Calculated properties

RPBE gives Ni substituting for Al at the Σ7 (321)[-111] symmetric tilt grain boundary in CsCl-type RuAl (one solute atom per 1.00 nm²) (remark: not checked against measurements) a segregation energy from a substitutional site in bulk RuAl (negative if bound) (most stable site) of -0.29 eV. DD-PBE0 on HSE06 geometries predicts that an iridium atom occupying an aluminum lattice site in α-Al$_{2}$O$_{3}$ (charge +3, spin 3/2, about C3 symmetry, nucleus: Al with 6 O at 1.78 to 2.15 Å, 2.79 Å from the atom with the most spin) (remark: the isotropic part lacks core polarization) has an isotropic ²⁷Al hyperfine coupling a of -1.71 MHz and an axial ²⁷Al hyperfine coupling b (A∥ = a + 2b) of 0.70 MHz.